At the r²SCAN + SOC level, CsFeInH₆ in P312 shows a valence-band spin splitting of 81 meV, a spin splitting of the conduction band of 0.00 meV and a linear spin-splitting coefficient of the conduction band of 0.07 eV Å.